DFT results

At the optB88-vdW level, Ti3Fe3As2P (P-6) (remark: doubtful: it includes the strain energy of another functional's geometry) shows an energy of mixing from TiFeP and TiFeAs in the P-62m structure of 5.069 meV/atom. At the HSE06 level, Ta4Nb2Mo (Cmmm) shows a computed band gap of 0.0 eV. At the r²SCAN+SOC level, neutral Bᵢ in CaTl₃ (Pm-3m) (Ca-rich environment, 32 atoms per supercell) (remark: doubtful: it includes the strain energy of another functional's geometry) shows a formation energy of 2.4 eV. According to r²SCAN+SOC, Ge₂S₃Sb (P-1) has a density of states within about 0.4 eV of the Fermi level of 0.184 states/eV per atom. According to r²SCAN+SOC, a CuGaPt₄(1 0 0) slab (C2/m) (5.5 Å slab) has a computed band gap of 0.0 eV. According to rVV10, ordered Al₀.₅Ga₀.₅Se (Cm) (remark: doubtful: it relaxed to a cell whose proportions differ from the given one's by over 8%) has an electron effective mass of 0.12 m_e. According to PET-MAD-S 1.6 (machine-learned potential), Re_Pt (next to 12 Pt) in CuPt₇ (Fm-3m) (sublattice concentration 1/28) has a substitution energy of -0.8 eV. At the HISS+SOC level, an Al₂Ta₃(1 0 0) slab (P4/mbm) (6.9 Å slab) shows a computed band gap of 0.0 eV. At the r²SCAN+rVV10 level, neutral V_Fe (site 2 of 3) in Fe₇Ir (I4/mmm) (Ir-rich environment, 32 atoms per supercell) shows a formation energy of 2.2 eV. According to r2SCAN, Al₂As₂Ga₃InSb₄ (P1) has a mean distance from In to its 4 nearest neighbours of 2.735 Å. According to PBEsol, wurtzite aluminum arsenide has an onset of strong absorption (10 per μm) of 2.792 eV, a reflectance at 589 nm of 33.77 %, a refractive index at 589 nm of 3.772, an extinction coefficient at 589 nm of 0.094, a refractive index at 193 nm of 1.113 and an extinction coefficient at 193 nm of 2.544. When AlAs (zincblende, F-43m) is measured, the refractive index is 3 (at 900 nm, approximate). At the r2SCAN level, Mo_Mn (site 1 of 2) in MgMn₅O₈ (I-4m2) (sublattice concentration 1/10) (remark: not the ground state) shows a net spin moment of the cell of 41 μB and a largest spin moment on one atom of 4.472 μB. At the PBEsol level, neutral Bᵢ in Al₃AuCuNiZr₃ (P3) (27 atoms per supercell) shows a density of states within about 0.4 eV of the Fermi level of 0.537 states/eV per atom. At the PBEsol level, Ru substituting for Ti in Heusler TiCo2Al (Fm-3m) (1 in 8) shows a density of states within about 0.4 eV of the Fermi level of 0.626 states/eV per atom, a spin polarisation near the Fermi level of 15.27 %, a net spin moment of the cell of 11.12 μB and a largest spin moment on one atom of 1.161 μB. At the r2SCAN level, Mg substituting for Zn (5-fold site) in Ca3Cu3Zn8 (C2/m) (1 in 16) shows a lattice constant a of 13.28 Å, a lattice constant b of 9.269 Å, a lattice constant c of 4.278 Å, a mean distance from the doped site to its 5 nearest neighbours of 2.711 Å and a change in volume per atom of 2.066 %. At the BEEF-vdW level, Heusler Co₂GeMn shows a magnetic moment of 1.3 μB/atom. Experiment gives Co2GeMn (Fm-3m) a saturation moment per atom of 1.28 μB.